According to r2SCAN+rVV10, Ba2NiZnAs2 (#187) has an E_f of -0.86 eV atom⁻¹.

At the PBEsol level, TaRhPdAg (#47) shows an E_f of -0.14 eV atom⁻¹.

At the TPSS level, ScRuNiIn (F-43m) shows an E_f of -0.38 eV atom⁻¹.

According to r2SCAN, BaSI (Immm) has an E_f of -1.96 eV atom⁻¹.

At the BEEF-vdW level, Cs2CdSnI6 (#225) shows an E_f of -1.17 eV atom⁻¹.

According to r2SCAN, Ag2CuPSe4 (I-4) has an E_f of -0.17 eV atom⁻¹.

At the SevenNet-l3i5 (machine-learned potential) level, Li2PdH4 (I4/mmm) shows an E_f of -0.30 eV atom⁻¹.

According to LDA, MgCd3SeTeS2 (#38) has an E_f of -0.71 eV atom⁻¹.